Relaxed structures from a DFT study of hexafluoroacetylacetone (enol) adsorbed on fluorinated rutile SnO2(110), with 4.7 terminal F and 4.7 bridging F per nm²

They can include metastable forms and reference structures, such as a clean host or a free molecule. Learned potentials proposed many of the starting structures, and made any amorphous part.

A slab (C5F30H2O86Sn48), relaxed in r2SCAN+rVV10 with the first 78 atoms held:
171
Lattice="11.7086 0 0 4.0184 10.9974 0 0 0 35" pbc="T T F"
F 2.622 1.834 5.001
F 5.241 3.667 5.001
F 7.865 5.499 5.001
F 10.487 7.33 5.001
F 13.108 9.16 5.001
F 4.019 10.996 5
F 7.162 0.92 5.77
F 9.783 2.751 5.77
F 12.404 4.586 5.769
F 3.317 6.419 5.77
F 5.939 8.251 5.77
F 8.559 10.085 5.769
Sn 11.705 0.003 6.897
Sn 2.618 1.837 6.897
Sn 5.239 3.67 6.898
Sn 7.86 5.502 6.898
Sn 10.481 7.336 6.897
Sn 13.102 9.168 6.897
O 9.626 0.186 7.003
O 4.697 1.655 7.011
O 12.247 2.019 7.004
O 7.318 3.487 7.01
O 3.159 3.853 7.006
O 9.939 5.321 7.011
O 5.781 5.686 7.006
O 12.559 7.154 7.012
O 8.402 7.519 7.005
O 3.473 8.987 7.01
O 11.023 9.352 7.005
O 6.094 10.82 7.011
Sn 5.851 0.004 7.1
Sn 8.472 1.837 7.101
Sn 11.093 3.67 7.098
Sn 13.714 5.503 7.1
Sn 4.627 7.336 7.1
Sn 7.248 9.169 7.099
O 7.161 0.921 8.353
O 9.782 2.755 8.352
O 12.402 4.587 8.352
O 3.316 6.42 8.352
O 5.937 8.254 8.352
O 8.558 10.087 8.352
O 11.704 0.006 8.982
O 2.617 1.838 8.983
O 5.239 3.671 8.984
O 7.86 5.503 8.984
O 10.481 7.336 8.983
O 13.102 9.17 8.983
Sn 1.308 0.92 10.277
Sn 3.929 2.753 10.277
Sn 6.55 4.586 10.278
Sn 9.171 6.419 10.278
Sn 11.792 8.252 10.277
Sn 14.413 10.085 10.277
O 9.217 0.771 10.363
Sn 7.162 0.921 10.416
O 5.106 1.071 10.364
O 11.839 2.604 10.364
Sn 9.783 2.753 10.415
O 7.727 2.903 10.363
O 2.751 4.437 10.364
Sn 12.404 4.586 10.414
O 10.348 4.736 10.364
O 5.373 6.27 10.362
Sn 3.317 6.42 10.415
O 12.969 6.569 10.362
O 7.994 8.103 10.363
Sn 5.938 8.252 10.415
O 3.882 8.402 10.363
O 10.614 9.936 10.362
Sn 8.559 10.085 10.415
O 6.503 10.235 10.362
O 11.706 0.004 11.594
O 2.618 1.837 11.595
O 5.239 3.671 11.595
O 7.86 5.504 11.595
O 10.482 7.336 11.595
O 13.102 9.169 11.594
O 7.163 0.923 12.452
O 9.784 2.754 12.453
O 12.404 4.584 12.453
O 3.319 6.419 12.454
O 5.936 8.251 12.453
O 8.557 10.085 12.451
Sn 11.706 0.004 13.626
Sn 2.618 1.837 13.632
Sn 5.239 3.67 13.632
Sn 7.86 5.503 13.628
Sn 10.486 7.339 13.642
Sn 13.098 9.165 13.642
O 9.649 0.15 13.692
O 4.674 1.688 13.682
O 12.272 1.987 13.683
O 7.296 3.52 13.682
O 3.184 3.819 13.686
O 9.918 5.356 13.693
O 5.804 5.652 13.683
O 12.539 7.184 13.674
O 8.429 7.486 13.692
O 3.447 9.019 13.695
O 11.044 9.321 13.674
O 6.072 10.852 13.68
Sn 5.851 0.004 13.764
Sn 8.474 1.837 13.769
Sn 11.095 3.671 13.773
Sn 13.715 5.502 13.769
Sn 4.626 7.335 13.774
Sn 7.248 9.168 13.767
O 7.16 0.918 15.061
O 9.784 2.75 15.061
O 12.405 4.592 15.067
O 3.312 6.419 15.067
O 5.94 8.252 15.062
O 8.56 10.086 15.06
O 0.005 0.008 15.685
O 2.621 1.833 15.695
O 5.24 3.667 15.694
O 7.856 5.499 15.686
O 10.502 7.352 15.71
O 13.076 9.153 15.711
Sn 1.309 0.921 16.948
Sn 3.928 2.754 16.946
Sn 6.55 4.584 16.946
Sn 9.171 6.413 16.921
Sn 14.418 10.082 16.914
O 9.239 0.738 17.032
O 5.085 1.103 17.041
O 11.864 2.567 17.038
O 7.706 2.936 17.034
O 2.772 4.403 17.036
O 10.325 4.756 17.028
O 5.403 6.236 17.025
O 8.021 8.075 17.044
Sn 11.784 8.255 17.035
O 3.865 8.429 17.035
O 6.479 10.266 17.034
Sn 7.164 0.923 17.14
Sn 9.786 2.749 17.147
O 12.95 6.605 17.085
Sn 5.94 8.248 17.148
O 10.629 9.908 17.065
Sn 8.554 10.087 17.138
Sn 12.402 4.587 17.153
Sn 3.321 6.417 17.152
F 2.623 1.835 18.278
F 5.24 3.667 18.276
F 7.864 5.502 18.265
F 10.449 7.263 18.28
F 13.155 9.202 18.276
F 15.721 10.996 18.263
F 7.163 0.969 19.045
F 9.778 2.74 19.046
F 3.409 6.37 19.047
F 5.948 8.256 19.047
F 8.5 10.146 19.046
F 12.405 4.545 19.051
O 11.043 9.228 20.012
F 12.712 7.214 20.159
H 9.847 10.552 20.502
F 14.088 8.75 20.85
C 11.765 9.211 21.01
C 12.9 8.164 21.075
O 5.671 0.156 21.272
C 11.644 10.088 22.125
C 10.625 10.992 22.164
F 12.951 7.585 22.28
F 6.474 2.219 22.898
H 12.339 10.028 22.947
C 6.428 0.954 23.33
F 5.241 0.758 23.915
F 7.381 0.79 24.252

A slab (C5F30H2O86Sn48), relaxed in r2SCAN+rVV10 with the first 78 atoms held:
171
Lattice="11.7086 0 0 4.0184 10.9974 0 0 0 35" pbc="T T F"
F 2.622 1.834 5.001
F 5.241 3.667 5.001
F 7.865 5.499 5.001
F 10.487 7.33 5.001
F 13.108 9.16 5.001
F 4.019 10.996 5
F 7.162 0.92 5.77
F 9.783 2.751 5.77
F 12.404 4.586 5.769
F 3.317 6.419 5.77
F 5.939 8.251 5.77
F 8.559 10.085 5.769
Sn 11.705 0.003 6.897
Sn 2.618 1.837 6.897
Sn 5.239 3.67 6.898
Sn 7.86 5.502 6.898
Sn 10.481 7.336 6.897
Sn 13.102 9.168 6.897
O 9.626 0.186 7.003
O 4.697 1.655 7.011
O 12.247 2.019 7.004
O 7.318 3.487 7.01
O 3.159 3.853 7.006
O 9.939 5.321 7.011
O 5.781 5.686 7.006
O 12.559 7.154 7.012
O 8.402 7.519 7.005
O 3.473 8.987 7.01
O 11.023 9.352 7.005
O 6.094 10.82 7.011
Sn 5.851 0.004 7.1
Sn 8.472 1.837 7.101
Sn 11.093 3.67 7.098
Sn 13.714 5.503 7.1
Sn 4.627 7.336 7.1
Sn 7.248 9.169 7.099
O 7.161 0.921 8.353
O 9.782 2.755 8.352
O 12.402 4.587 8.352
O 3.316 6.42 8.352
O 5.937 8.254 8.352
O 8.558 10.087 8.352
O 11.704 0.006 8.982
O 2.617 1.838 8.983
O 5.239 3.671 8.984
O 7.86 5.503 8.984
O 10.481 7.336 8.983
O 13.102 9.17 8.983
Sn 1.308 0.92 10.277
Sn 3.929 2.753 10.277
Sn 6.55 4.586 10.278
Sn 9.171 6.419 10.278
Sn 11.792 8.252 10.277
Sn 14.413 10.085 10.277
O 9.217 0.771 10.363
Sn 7.162 0.921 10.416
O 5.106 1.071 10.364
O 11.839 2.604 10.364
Sn 9.783 2.753 10.415
O 7.727 2.903 10.363
O 2.751 4.437 10.364
Sn 12.404 4.586 10.414
O 10.348 4.736 10.364
O 5.373 6.27 10.362
Sn 3.317 6.42 10.415
O 12.969 6.569 10.362
O 7.994 8.103 10.363
Sn 5.938 8.252 10.415
O 3.882 8.402 10.363
O 10.614 9.936 10.362
Sn 8.559 10.085 10.415
O 6.503 10.235 10.362
O 11.706 0.004 11.594
O 2.618 1.837 11.595
O 5.239 3.671 11.595
O 7.86 5.504 11.595
O 10.482 7.336 11.595
O 13.102 9.169 11.594
O 7.164 0.92 12.454
O 9.784 2.749 12.454
O 12.405 4.582 12.452
O 3.32 6.416 12.452
O 5.94 8.251 12.453
O 8.56 10.084 12.454
Sn 11.707 0.003 13.63
Sn 2.619 1.835 13.632
Sn 5.241 3.669 13.632
Sn 7.862 5.501 13.631
Sn 10.485 7.335 13.636
Sn 13.101 9.166 13.636
O 9.65 0.151 13.694
O 4.675 1.687 13.682
O 12.271 1.986 13.688
O 7.296 3.519 13.679
O 3.184 3.818 13.688
O 9.917 5.353 13.681
O 5.805 5.652 13.688
O 12.54 7.184 13.674
O 8.427 7.484 13.692
O 3.449 9.019 13.684
O 11.047 9.318 13.684
O 6.072 10.851 13.68
Sn 5.852 0.004 13.771
Sn 8.473 1.836 13.774
Sn 11.093 3.669 13.77
Sn 13.715 5.501 13.766
Sn 4.628 7.336 13.768
Sn 7.25 9.168 13.773
O 7.16 0.923 15.067
O 9.781 2.76 15.068
O 12.4 4.593 15.063
O 3.311 6.425 15.06
O 5.93 8.258 15.064
O 8.559 10.088 15.066
O 2.622 1.827 15.694
O 5.249 3.661 15.694
O 7.867 5.488 15.692
O 10.499 7.328 15.696
O 13.1 9.151 15.704
O 4.025 10.995 15.692
Sn 1.311 0.917 16.95
Sn 3.933 2.747 16.941
Sn 9.17 6.416 16.937
Sn 14.417 10.084 16.935
O 9.245 0.739 17.03
O 5.087 1.098 17.049
O 11.866 2.568 17.036
O 2.779 4.398 17.008
Sn 6.553 4.582 16.95
O 5.399 6.233 17.028
O 8.009 8.068 17.02
Sn 11.792 8.246 16.983
O 10.643 9.902 17.043
O 6.481 10.265 17.049
O 7.708 2.934 17.055
Sn 12.411 4.579 17.146
O 10.337 4.767 17.065
Sn 3.323 6.409 17.139
O 12.949 6.597 17.075
O 3.856 8.425 17.057
Sn 7.166 0.917 17.153
Sn 9.787 2.752 17.155
Sn 5.938 8.25 17.15
Sn 8.563 10.077 17.152
F 11.704 0.002 18.273
F 2.621 1.842 18.276
F 5.235 3.67 18.276
F 7.859 5.504 18.273
F 10.422 7.366 18.254
F 13.118 9.197 18.282
F 12.506 4.532 19.049
F 3.348 6.328 19.039
F 5.937 8.233 19.048
F 8.558 10.075 19.049
F 7.177 0.913 19.051
F 9.811 2.736 19.053
F 10.256 5.606 20.315
O 12.18 7.491 20.265
H 13.553 8.255 20.492
O 14.451 8.314 20.952
C 12.322 6.552 21.064
C 11.107 5.643 21.343
F 11.468 4.396 21.648
F 5.122 6.945 21.562
C 2.802 7.247 21.699
C 13.504 6.332 21.821
F 10.446 6.151 22.4
C 4.125 7.117 22.434
H 13.605 5.48 22.473
F 4.375 8.221 23.145
F 4.112 6.072 23.27

A slab (C5F30H2O86Sn48), relaxed in r2SCAN+rVV10 with the first 78 atoms held:
171
Lattice="11.7086 0 0 4.0184 10.9974 0 0 0 35" pbc="T T F"
F 2.622 1.834 5.001
F 5.241 3.667 5.001
F 7.865 5.499 5.001
F 10.487 7.33 5.001
F 13.108 9.16 5.001
F 4.019 10.996 5
F 7.162 0.92 5.77
F 9.783 2.751 5.77
F 12.404 4.586 5.769
F 3.317 6.419 5.77
F 5.939 8.251 5.77
F 8.559 10.085 5.769
Sn 11.705 0.003 6.897
Sn 2.618 1.837 6.897
Sn 5.239 3.67 6.898
Sn 7.86 5.502 6.898
Sn 10.481 7.336 6.897
Sn 13.102 9.168 6.897
O 9.626 0.186 7.003
O 4.697 1.655 7.011
O 12.247 2.019 7.004
O 7.318 3.487 7.01
O 3.159 3.853 7.006
O 9.939 5.321 7.011
O 5.781 5.686 7.006
O 12.559 7.154 7.012
O 8.402 7.519 7.005
O 3.473 8.987 7.01
O 11.023 9.352 7.005
O 6.094 10.82 7.011
Sn 5.851 0.004 7.1
Sn 8.472 1.837 7.101
Sn 11.093 3.67 7.098
Sn 13.714 5.503 7.1
Sn 4.627 7.336 7.1
Sn 7.248 9.169 7.099
O 7.161 0.921 8.353
O 9.782 2.755 8.352
O 12.402 4.587 8.352
O 3.316 6.42 8.352
O 5.937 8.254 8.352
O 8.558 10.087 8.352
O 11.704 0.006 8.982
O 2.617 1.838 8.983
O 5.239 3.671 8.984
O 7.86 5.503 8.984
O 10.481 7.336 8.983
O 13.102 9.17 8.983
Sn 1.308 0.92 10.277
Sn 3.929 2.753 10.277
Sn 6.55 4.586 10.278
Sn 9.171 6.419 10.278
Sn 11.792 8.252 10.277
Sn 14.413 10.085 10.277
O 9.217 0.771 10.363
Sn 7.162 0.921 10.416
O 5.106 1.071 10.364
O 11.839 2.604 10.364
Sn 9.783 2.753 10.415
O 7.727 2.903 10.363
O 2.751 4.437 10.364
Sn 12.404 4.586 10.414
O 10.348 4.736 10.364
O 5.373 6.27 10.362
Sn 3.317 6.42 10.415
O 12.969 6.569 10.362
O 7.994 8.103 10.363
Sn 5.938 8.252 10.415
O 3.882 8.402 10.363
O 10.614 9.936 10.362
Sn 8.559 10.085 10.415
O 6.503 10.235 10.362
O 11.706 0.004 11.594
O 2.618 1.837 11.595
O 5.239 3.671 11.595
O 7.86 5.504 11.595
O 10.482 7.336 11.595
O 13.102 9.169 11.594
O 7.164 0.92 12.452
O 9.785 2.754 12.453
O 12.402 4.587 12.454
O 3.316 6.422 12.454
O 5.936 8.251 12.453
O 8.558 10.083 12.452
Sn 11.706 0.004 13.626
Sn 2.623 1.841 13.642
Sn 5.235 3.667 13.642
Sn 7.86 5.503 13.628
Sn 10.481 7.336 13.631
Sn 13.103 9.169 13.631
O 9.649 0.154 13.68
O 4.677 1.685 13.673
O 12.274 1.986 13.696
O 7.292 3.52 13.691
O 3.182 3.822 13.675
O 9.917 5.354 13.683
O 5.803 5.649 13.694
O 12.537 7.187 13.685
O 8.425 7.486 13.683
O 3.449 9.018 13.683
O 11.047 9.318 13.682
O 6.072 10.855 13.693
Sn 5.851 0.004 13.764
Sn 8.473 1.838 13.768
Sn 11.095 3.671 13.773
Sn 13.714 5.503 13.769
Sn 4.626 7.334 13.773
Sn 7.247 9.169 13.768
O 7.16 0.919 15.059
O 9.781 2.753 15.062
O 12.409 4.586 15.067
O 3.316 6.414 15.067
O 5.937 8.256 15.061
O 8.561 10.088 15.06
O 11.697 0 15.685
O 2.645 1.853 15.711
O 5.219 3.653 15.711
O 7.866 5.506 15.686
O 10.481 7.338 15.694
O 13.1 9.172 15.694
Sn 1.303 0.922 16.914
Sn 6.55 4.592 16.921
Sn 9.171 6.421 16.946
Sn 11.793 8.25 16.945
Sn 14.412 10.084 16.948
O 9.242 0.739 17.033
O 11.856 2.576 17.035
Sn 3.937 2.75 17.036
O 7.7 2.93 17.044
O 10.318 4.769 17.026
O 5.396 6.249 17.027
O 12.949 6.602 17.037
O 8.015 8.069 17.034
O 3.857 8.438 17.038
O 10.636 9.902 17.04
O 6.482 10.267 17.032
Sn 7.167 0.918 17.137
O 5.092 1.097 17.065
Sn 9.781 2.757 17.148
O 2.771 4.4 17.085
Sn 5.935 8.256 17.147
Sn 8.557 10.082 17.14
Sn 12.4 4.588 17.152
Sn 3.319 6.418 17.153
F 11.709 0.009 18.263
F 2.566 1.802 18.276
F 5.272 3.743 18.281
F 7.857 5.503 18.265
F 10.482 7.338 18.276
F 13.098 9.17 18.278
F 7.224 0.858 19.045
F 9.773 2.748 19.047
F 12.315 4.634 19.048
F 5.944 8.265 19.046
F 8.56 10.034 19.044
F 3.317 6.459 19.051
O 4.681 1.771 20.009
F 3.01 3.784 20.165
H 5.885 0.449 20.497
F 1.64 2.242 20.854
C 3.965 1.789 21.011
C 2.827 2.831 21.079
O 10.066 10.848 21.267
C 4.096 0.915 22.128
C 5.118 0.014 22.164
F 2.775 3.409 22.286
F 9.284 8.792 22.908
H 3.407 0.977 22.955
C 9.326 10.058 23.334
F 10.516 10.264 23.912
F 8.377 10.222 24.26

A slab (C5F30H2O86Sn48), relaxed in r2SCAN+rVV10 with the first 78 atoms held:
171
Lattice="11.7086 0 0 4.0184 10.9974 0 0 0 35" pbc="T T F"
F 2.622 1.834 5.001
F 5.241 3.667 5.001
F 7.865 5.499 5.001
F 10.487 7.33 5.001
F 13.108 9.16 5.001
F 4.019 10.996 5
F 7.162 0.92 5.77
F 9.783 2.751 5.77
F 12.404 4.586 5.769
F 3.317 6.419 5.77
F 5.939 8.251 5.77
F 8.559 10.085 5.769
Sn 11.705 0.003 6.897
Sn 2.618 1.837 6.897
Sn 5.239 3.67 6.898
Sn 7.86 5.502 6.898
Sn 10.481 7.336 6.897
Sn 13.102 9.168 6.897
O 9.626 0.186 7.003
O 4.697 1.655 7.011
O 12.247 2.019 7.004
O 7.318 3.487 7.01
O 3.159 3.853 7.006
O 9.939 5.321 7.011
O 5.781 5.686 7.006
O 12.559 7.154 7.012
O 8.402 7.519 7.005
O 3.473 8.987 7.01
O 11.023 9.352 7.005
O 6.094 10.82 7.011
Sn 5.851 0.004 7.1
Sn 8.472 1.837 7.101
Sn 11.093 3.67 7.098
Sn 13.714 5.503 7.1
Sn 4.627 7.336 7.1
Sn 7.248 9.169 7.099
O 7.161 0.921 8.353
O 9.782 2.755 8.352
O 12.402 4.587 8.352
O 3.316 6.42 8.352
O 5.937 8.254 8.352
O 8.558 10.087 8.352
O 11.704 0.006 8.982
O 2.617 1.838 8.983
O 5.239 3.671 8.984
O 7.86 5.503 8.984
O 10.481 7.336 8.983
O 13.102 9.17 8.983
Sn 1.308 0.92 10.277
Sn 3.929 2.753 10.277
Sn 6.55 4.586 10.278
Sn 9.171 6.419 10.278
Sn 11.792 8.252 10.277
Sn 14.413 10.085 10.277
O 9.217 0.771 10.363
Sn 7.162 0.921 10.416
O 5.106 1.071 10.364
O 11.839 2.604 10.364
Sn 9.783 2.753 10.415
O 7.727 2.903 10.363
O 2.751 4.437 10.364
Sn 12.404 4.586 10.414
O 10.348 4.736 10.364
O 5.373 6.27 10.362
Sn 3.317 6.42 10.415
O 12.969 6.569 10.362
O 7.994 8.103 10.363
Sn 5.938 8.252 10.415
O 3.882 8.402 10.363
O 10.614 9.936 10.362
Sn 8.559 10.085 10.415
O 6.503 10.235 10.362
O 11.706 0.004 11.594
O 2.618 1.837 11.595
O 5.239 3.671 11.595
O 7.86 5.504 11.595
O 10.482 7.336 11.595
O 13.102 9.169 11.594
O 7.162 0.92 12.454
O 9.784 2.753 12.454
O 12.405 4.586 12.454
O 3.317 6.419 12.455
O 5.938 8.251 12.455
O 8.559 10.084 12.454
Sn 11.706 0.004 13.633
Sn 2.617 1.836 13.631
Sn 5.241 3.671 13.63
Sn 7.861 5.503 13.635
Sn 10.482 7.335 13.633
Sn 13.103 9.168 13.631
O 9.65 0.153 13.688
O 4.674 1.688 13.688
O 12.27 1.986 13.684
O 7.297 3.521 13.682
O 3.185 3.818 13.692
O 9.916 5.353 13.686
O 5.806 5.653 13.685
O 12.537 7.186 13.686
O 8.426 7.485 13.689
O 3.45 9.019 13.686
O 11.046 9.318 13.687
O 6.071 10.851 13.681
Sn 5.85 0.004 13.769
Sn 8.474 1.837 13.769
Sn 11.094 3.67 13.772
Sn 13.715 5.502 13.772
Sn 4.628 7.336 13.773
Sn 7.247 9.168 13.771
O 7.162 0.922 15.062
O 9.781 2.755 15.068
O 12.402 4.588 15.067
O 3.316 6.422 15.067
O 5.938 8.254 15.07
O 8.557 10.086 15.066
O 0.001 0.002 15.698
O 2.613 1.826 15.692
O 5.252 3.672 15.692
O 7.861 5.499 15.701
O 10.482 7.333 15.697
O 13.102 9.166 15.695
Sn 3.93 2.755 16.922
Sn 11.793 8.25 16.948
Sn 14.412 10.083 16.944
O 9.236 0.737 17.041
Sn 1.307 0.918 16.961
O 5.087 1.104 17.037
O 11.865 2.569 17.045
O 2.774 4.404 17.026
Sn 6.552 4.586 16.961
O 5.398 6.236 17.046
Sn 9.172 6.419 16.95
O 12.947 6.601 17.05
O 10.637 9.901 17.039
Sn 7.162 0.918 17.142
O 7.702 2.932 17.059
O 10.327 4.767 17.05
O 8.02 8.073 17.053
O 3.859 8.432 17.05
Sn 8.56 10.087 17.149
O 6.482 10.267 17.056
Sn 9.785 2.752 17.153
Sn 12.406 4.584 17.153
Sn 3.318 6.417 17.152
Sn 5.938 8.251 17.157
F 11.688 0.003 18.275
F 2.639 1.849 18.264
F 5.216 3.673 18.27
F 7.864 5.506 18.285
F 10.482 7.337 18.281
F 13.1 9.17 18.277
F 7.149 0.882 19.046
F 9.793 2.742 19.05
F 12.422 4.575 19.051
F 3.326 6.394 19.05
F 5.946 8.249 19.055
F 8.576 10.121 19.052
F 1.81 0.205 20.31
F 6.931 3.354 20.382
F 2.02 2.276 20.93
H 4.427 2.746 20.915
C 4.715 1.755 21.229
C 2.287 1.015 21.278
F 8.357 2.088 21.424
C 3.777 0.786 21.463
C 6.078 1.423 21.518
C 7.125 2.554 21.453
O 6.446 0.314 21.909
O 8.066 10.586 21.889
H 9.077 10.554 21.97
F 1.627 0.736 22.401
F 6.982 3.326 22.549
